At the HSE06-D3(BJ) level, the band of the twist of NH2 bonded to Hf and Si (the higher in wavenumber of 2 such; one mode per cell) at the reacting site after the step N-H* + HfCl4 → N-HfCl3* + HCl on α-cristobalite SiO2(101) at a coverage of 4.9 NH2 nm⁻² (cell area 1.6 nm²) (remark: not checked against measurements; one of several forms of this termination; the product may have lower forms) shows an infrared intensity (per cell, field normal to the surface) of 8.2 km/mol.